Within DFT-LDA, 1T-HfS2 in P-3m1 is found to have a mean atomic volume of 20.7 Å^3/atom. Sn2ZrS3Se3 in P3m1, trigonal was studied in rVV10, where its direction-averaged hole mass m_h (harmonic mean) equals 0.643 m0, its G_Hill equals 20.07 GPa, its E_VRH equals 50.74 GPa, its elastic tensor component C11 equals 108.2 GPa and its elastic tensor component C12 equals 29.30 GPa. K2CsP in Fm-3m, cubic was studied in r²SCAN+D3(BJ), where its mean atomic volume equals 32.3 Å^3/atom. Within optB88-vdW, Mo2SiGe in P2/m is found to have a DOS near E_F (about ±0.2 eV) of 0.839 states/eV per atom and a Fermi velocity averaged over the Fermi surface of 5.205 10⁵ m/s. Within rVV10, C2BrNO in P-1 is found to have a mean atomic volume of 18.4 Å^3/atom. Al2Ga2Te3SSe2 in P1, triclinic was studied in MACE-MPA-0 (machine-learned potential), where its G_Hill equals 16.68 GPa, its E_VRH equals 41.73 GPa, its highest zone-center phonon frequency of the computed cell equals 421.3 cm⁻¹, its formation energy referenced to the Cm phases of GaAlS2Se and GaAlTe2Se equals 16.58 meV/atom, its Voigt-Reuss-Hill Poisson ratio ν_VRH equals 0.251 and its longitudinal wave speed c_L in a polycrystal equals 3.393 km s⁻¹. Within HSE06 hybrid DFT, Pt5PdSi3 in Amm2 is found to have a calculated electronic band gap of 0.00 eV. Within DFT-LDA, C4O6 in P21/c (at 2 GPa) is found to have a calculated electronic band gap of 3.76 eV. VSTe in P3m1, trigonal was studied in rVV10, where its lowest zone-center optical phonon frequency (negative if imaginary) equals 19.19 cm⁻¹. NbIr in Cmcm was studied in DFT (PBEsol), where its electron-phonon coupling strength λ equals 0.707 and its mean free path of electrons at 300 K equals 4.934 nm. ordered Si0.5Ge0.5O2 in I4_1md, tetragonal was studied in PET-OMat-S (machine-learned potential), where its mean atomic volume equals 8.9 Å^3/atom. Within AM05, Ru3V2 in I4/mmm, tetragonal is found to have a formation energy from the elements of -0.12 eV atom⁻¹. Within DFT (PBEsol), GaInW2O8 in Imm2, orthorhombic (remark: without LO-TO splitting) is found to have a highest phonon wavenumber at q = 0 (without LO–TO splitting) of 761 cm⁻¹. Within DFT-LDA, SnInCu2Sb2 in R3m, rhombohedral (on the lattice of Au2InSnSb2) is found to have a calculated electronic band gap of 0.00 eV. PbNiCoCd in F-43m, cubic was studied in DFT (PBEsol), where its elastic tensor component C12 equals 94.93 GPa, its elastic tensor component C44 equals 54.93 GPa, its largest on-site spin moment equals 0.922 μ_B, its Voigt-Reuss-Hill Poisson ratio ν_VRH equals 0.352, its longitudinal wave speed c_L in a polycrystal equals 3.617 km s⁻¹ and its shear sound speed (polycrystalline) equals 1.728 km s⁻¹. FrAlTe2 in P63/mmc was studied in r2SCAN meta-GGA, where its conduction-band effective mass equals 0.31 m0.